Computed values

According to hybrid DFT (HSE06), lead sulfide (PbS) (P6$_3$mc, #186) has a computed E$_g$ (direct) of 0.867 eV. When PbS (rocksalt, Fm-3m) is measured, the smallest direct gap is 0.41 eV (300 K, direct).
According to MACE-MPA-0 (machine-learned potential), In$_7$Pt (Fm$\bar{3}$m, #225) (remark: without LO-TO splitting) has a highest Γ-point phonon frequency of 134 cm⁻¹.
At the DFT (PBEsol) level, TiIn7 (Fm-3m) shows a lowest q = 0 optical phonon frequency ν$_{opt}$ (minus sign if imaginary) of 34.48 cm⁻¹.
At the PET-OMat-S (machine-learned potential) level, ordered Zn$_{0.5}$Hg$_{0.5}$S$_{0.5}$Se$_{0.5}$ (P3m1, #156) shows a formation enthalpy of -0.43 eV per atom.
According to PET-OMat-S (machine-learned potential), CrGeV$_6$ (P$\bar{3}$, #147) has a Voigt–Reuss–Hill shear modulus of 76.76 GPa, an isotropic Young's modulus in the Voigt–Reuss–Hill (VRH) scheme of 202.4 GPa, a maximum zone-centre phonon frequency ω$_{max}$ of the modelled cell of 315.3 cm⁻¹, a configurational energy (Pm$\bar{3}$ ordering taken as zero) of -20.45 meV atom⁻¹, a ν (Hill average) of 0.318 and a longitudinal sound velocity v$_l$ (polycrystalline) of 6.538 km s⁻¹.
According to r2SCAN+rVV10, Sn$_5$Te$_7$ (P$\bar{3}$m1, #164) has a mean atomic volume of 31.9 Å^3/atom.
At the rVV10 level, C$_{10}$H$_6$Cl$_2$N$_2$S$_2$ (P$\bar{1}$, #2) (remark: doubtful) shows a m$_h$* (harmonic average over directions) of 6.330 m₀.
According to DFT (PBEsol), Lu$_6$O$_{12}$Te (R$\bar{3}$, #148) (using the Bi$_6$TeO$_{12}$ cell parameters) has an effective mass of electrons of 0.50 m₀.